Simulation summary

We ran r2SCAN on CsLaCdTe₃ in #63 and found that its density is 5.18 g/cm³ and its energy above competing phases is -21 meV/atom. Experimentally, it has a density of 5.404 g/cm³ (orthorhombic, calculated from X-ray cell). When PbMgF₆ in #148 is calculated with r2SCAN, the density is 5.22 g/cm³, the energy above competing phases is -46 meV/atom and the cohesive energy is 3.98 eV/atom. We ran r2SCAN on half-Heusler HfIrSb and found that its density is 13.13 g/cm³, its energy above competing phases is -276 meV/atom and its cohesive energy is 6.40 eV/atom. We ran r2SCAN on NaMn2HO2 in Imm2 and found that its density is 3.52 g/cm³, its energy above competing phases is 46 meV/atom and its cohesive energy is 3.95 eV/atom.